Crystal	Case	Method	Remark	Result
clean Ru(0001) surface	tricarbonyl(trimethylenemethane)ruthenium adsorbed on a full inhibitor layer of phenylphosphonic acid (bound by PhPO3H2 → PC6H6O3* + ½ H2; 1.9 per nm²), 1.57 nm² surface unit cell, gas-phase pressure of 10 Pa	transition-state theory on optB88-vdW//r2SCAN+rVV10	not checked against measurements; with estimated vibrations	log10 of the equilibrium fractional coverage of the molecular (non-dissociated) precursor state at 250 °C, ignoring its reactions -7.2
TiN(111), with a full layer of NH in the places of the next N	reaction Mo(CO)6 → Mo(CO)5* + CO, 0.93 nm² cell	r2SCAN+rVV10	-	Mo–C separation at the saddle point for the bond that breaks 3.34 Å; minimum possible magnitude of the transition state's imaginary frequency 65 1/cm; ΔE_ZPE of the transition state with respect to the isolated reactants -0.06 eV
(2×1)-reconstructed Si₀.₅Ge₀.₅(100) with each dimer atom capped by one Cl	reaction Cl* + Si3H8 → H* + SiH(SiH3)2Cl, 1.22 nm² surface unit cell, gas-phase pressure of 10 Pa	transition-state theory on optB88-vdW//r2SCAN+rVV10	r2SCAN+rVV10 missed its lab check on sticking probabilities; one random arrangement of the alloy	common logarithm of the net per-site reaction rate in s⁻¹ at 150 °C, competition from other reactions ignored -12.5; common logarithm of the net per-site reaction rate in s⁻¹ at 250 °C, competition from other reactions ignored -10.3; common logarithm of the net per-site reaction rate in s⁻¹ at 350 °C, competition from other reactions ignored -8.9; common logarithm of the net per-site reaction rate in s⁻¹ at 450 °C, competition from other reactions ignored -7.8
clean amorphous HfO₂	reaction O-[C3H9Si]* + Hf(NMe2)4 → O-Hf(NMe2)3* + [C3H9Si]NMe2 (Hf(NMe2)4 = tetrakis(dimethylamido)hafnium) at a full inhibitor layer of (dimethylamino)trimethylsilane (bound by SiMe3(NMe2) → SiC3H9* + C2H6N*; 0.8 per nm²), 1.19 nm² surface unit cell, gas-phase pressure of 10 Pa	transition-state theory on rev-vdW-DF2//r2SCAN+rVV10	not checked against measurements; one patch of a glass that a learned potential made; with estimated vibrations	common logarithm of the net per-site reaction rate in s⁻¹ at 150 °C, competition from other reactions ignored -7.0; common logarithm of the net per-site reaction rate in s⁻¹ at 250 °C, competition from other reactions ignored -7.4; common logarithm of the net per-site reaction rate in s⁻¹ at 350 °C, competition from other reactions ignored -7.6
W(110) with a (2×1) overlayer of 0.5 ML O in threefold hollow sites	tetrakis(dimethylamido)hafnium adsorbed on a full inhibitor layer of butanethiol (bound by BuSH → C4H9S* + ½ H2; 5.3 per nm²), less one molecule per cell,, 1.70 nm² surface unit cell, gas-phase pressure of 10 Pa	transition-state theory on r2SCAN+rVV10	not checked against measurements; the reference layer relaxed to a lower form; with estimated vibrations	log10 of the equilibrium fractional coverage of the molecular (non-dissociated) precursor state at 250 °C, ignoring its reactions -9.7
amorphous SiO₂ with 4.1×10¹⁴ OH/cm²	reaction O-H* + MoCl5 → O-MoCl4* + HCl at a full inhibitor layer of benzoic acid (bound by PhCOOH + OH* → C7H5O2* + H2O; 3.4 per nm²), 1.45 nm² supercell	r2SCAN+rVV10	not checked against measurements; a higher saddle may lie on the way; one patch of a glass that a learned potential made; the slab has a lower form	ΔE‡ relative to the separated reactants 2.33 eV; barrier height measured from the adsorbed state 3.05 eV; ΔE_TS = E_TS(with inhibitor) − E_TS(without inhibitor), best site on each surface 2.75 eV
hydroxylated wurtzite ZnO(0001), with 5.6 bridging OH per nm²	reaction [C6H6N]* + MoO2Cl2 → Cl* + [C6H6N]MoO2Cl at a full inhibitor layer of aniline (bound by aniline + OH* → C6H6N* + H2O; 4.9 per nm²), less one molecule per cell,, 1.44 nm² cell	HSE06-D3(BJ)//r2SCAN+rVV10	not checked against measurements; the polar slab has an unscreened field	ΔE_r for forming the adsorbed products from the non-interacting reactants -0.80 eV; ΔE_rxn (separated reactants → separated products) 0.05 eV
unpassivated (111)-oriented CoSi₂ with a terminal Si-Co-Si trilayer	reaction [C4H9S]* + HfCl4 → Cl* + [C4H9S]HfCl3 at a full inhibitor layer of butanethiol (bound by BuSH → C4H9S* + H*; 3.6 per nm²), less one molecule per cell,, 1.10 nm² surface unit cell, gas-phase pressure of 10 Pa	transition-state theory on r2SCAN+rVV10	not checked against measurements; with estimated vibrations	log10 of the rate coefficient for desorption of the gaseous product in s⁻¹ at 250 °C 4.2; decadic logarithm of the reaction probability per incident molecule at 250 °C -9.6
OH-terminated a-WO₃ (4.1 OH/nm²) as a model for tungsten native oxide	reaction O-H* + HfCl4 → O-HfCl3* + HCl at a full inhibitor layer of butylphosphonic acid (bound by BuPO3H2 + OH* → PC4H10O3* + H2O; 1.4 per nm²), less one molecule per cell,, 1.46 nm² surface unit cell, gas-phase pressure of 10 Pa	transition-state theory on rev-vdW-DF2//r2SCAN+rVV10	not checked against measurements; one patch of a glass that a learned potential made; with estimated vibrations	log10 of the rate constant from the adsorbed state in s⁻¹ at 250 °C 8.1
clean Co(0001) surface	bis(cyclopentadienyl)ruthenium adsorbed, 0.84 nm² surface unit cell, gas-phase pressure of 10 Pa	transition-state theory on optB88-vdW//r2SCAN+rVV10	not checked against measurements; crowded by its periodic images; the adsorbed molecule has a nearly broken bond	log10 of the equilibrium fractional coverage of the molecular (non-dissociated) precursor state at 250 °C, ignoring its reactions -0.2
clean Cu(111) surface	reaction HfCp(NMe2)3 → C11H22HfN3* + H* (by C-H scission; HfCp(NMe2)3 = (cyclopentadienyl)tris(dimethylamido)hafnium) at a full inhibitor layer of thiophene (bound by thiophene → C4H3S* + ½ H2; 4.7 per nm²), less one molecule per cell,, 1.48 nm² surface unit cell, gas-phase pressure of 10 Pa	transition-state theory on rev-vdW-DF2//r2SCAN+rVV10	not checked against measurements; with estimated vibrations	Arrhenius activation energy referenced to the adsorbed state at 250 °C 0.81 eV; log10 of the rate constant from the adsorbed state in s⁻¹ at 250 °C 4.9; decadic logarithm of the reaction probability per incident molecule at 250 °C -9.4
amorphous Si3N4 with 4.3 NH2 and 4.3 NH per nm², carrying the product of N-H* + MoO2(acac)2 → N-MoO2(acac)* + Hacac	reaction MoO2(acac)* + H2 → MoHO2* + Hacac, 2.33 nm² supercell	rev-vdW-DF2//r2SCAN+rVV10	not checked against measurements; its edge-sharing tetrahedra may be unusually reactive; one patch of a glass that a learned potential made; the precursor's own reaction is doubtful; the reference surface relaxed to a lower form; the slab has a lower form	barrier height measured from the adsorbed state 1.33 eV; ΔE‡ relative to the separated reactants 1.27 eV; ΔE_r for forming the adsorbed products from the non-interacting reactants 0.99 eV; ΔE_rxn (separated reactants → separated products) 1.23 eV; by-product desorption energy 0.23 eV
Co native oxide surface model: wurtzite CoO(0001), 5.7 OH/nm², all bridging	reaction O-[C3H9Si]* + HfCl4 → O-HfCl3* + [C3H9Si]Cl at a full inhibitor layer of (dimethylamino)trimethylsilane (bound by SiMe3(NMe2) + H* → SiC3H9* + C2H7N; 2.8 per nm²), less one molecule per cell,, 1.40 nm² surface unit cell, gas-phase pressure of 10 Pa	transition-state theory on rev-vdW-DF2//r2SCAN+rVV10	not checked against measurements; a higher saddle may lie on the way; from a constrained structure, not a true saddle; this method nearly closes the oxide's gap; with estimated vibrations	log10 of the rate constant from the adsorbed state in s⁻¹ at 250 °C -7.7
GaN(0001), with OH on three in four of the top Ga atoms and H2O on the rest	reaction O-H* + MoO2Cl2 → O-MoOCl2(OH)*, 1.05 nm² cell, gas at 10 Pa	transition-state theory on r2SCAN+rVV10	this method missed its lab check on sticking probabilities; includes a rearrangement of the surface; other bonds change too; the polar slab has an unscreened field; the slab has a lower form; with estimated vibrations	log10 A (s⁻¹), reaction from the adsorbed state, 250 °C 12.6; log10 of the rate constant from the adsorbed state in s⁻¹ at 250 °C 4.7
amorphous TiO2 with 4.1 OH per nm², carrying the product of O-H* + Ru(chd)(CO)3 → O-Ru(CO)3(chd·H)*	reaction Ru(CO)3(chd·H)* + H2 → Ru(CO)2(chd·H)(H2)* + CO, 1.46 nm² surface unit cell, gas-phase pressure of 10 Pa	transition-state theory on HSE06-D3(BJ)//r2SCAN+rVV10	not checked against measurements; a lower path may exist; one patch of a glass that a learned potential made; the ligand could probably leave far faster unaided; with estimated vibrations	common logarithm of the net per-site reaction rate in s⁻¹ at 150 °C, competition from other reactions ignored -12.2; common logarithm of the net per-site reaction rate in s⁻¹ at 250 °C, competition from other reactions ignored -9.3; common logarithm of the net per-site reaction rate in s⁻¹ at 350 °C, competition from other reactions ignored -7.2; common logarithm of the net per-site reaction rate in s⁻¹ at 450 °C, competition from other reactions ignored -5.8
Si(100)-2×1 fully covered by H–Si–Si–NH₂ dimers with the same orientation along the row	reaction Si-H* + Hf(MeCp)2Me(OMe) → Si-Hf(MeCp)2(OMe)* + CH4 (Hf(MeCp)2Me(OMe) = methoxo(methyl)bis(methylcyclopentadienyl)hafnium), 1.18 nm² supercell	rev-vdW-DF2//r2SCAN+rVV10	r2SCAN+rVV10 missed its lab check on barriers	ΔE‡ relative to the separated reactants 0.75 eV